Calculated properties

r2SCAN+rVV10 predicts that trimethylsiloxy-functionalized α-cristobalite SiO2(101) (2.4 OSiMe3 and 2.4 OH per nm²) with adsorbed Mo(C6H6)2 (molecular adsorbate, areal density 0.61 nm⁻²) (remark: one of several forms of this termination) has a distortion energy of the surface on adsorption of 0.02 eV, a molecular deformation energy on adsorption of 0.01 eV, an interaction energy (E_int) of the distorted fragments, adsorbate and surface of -0.56 eV and an E_ads,nl (nonlocal dispersion part of the adsorption energy) of -0.38 eV.

r²SCAN predicts that a free-standing 0.68 nm thick (110) film of MoSi2 (I4/mmm) (3 atomic layers, 300 K, current along [1-1-1]) (remark: not checked against measurements) has a width-normalized ballistic conductance at ΔEF = -0.2 eV of 6.02 G₀/nm, a width-normalized ballistic conductance at ΔEF = -0.1 eV of 5.62 G₀/nm, a width-normalized ballistic conductance at ΔEF = +0.1 eV of 4.40 G₀/nm and a width-normalized ballistic conductance at ΔEF = +0.2 eV of 3.83 G₀/nm.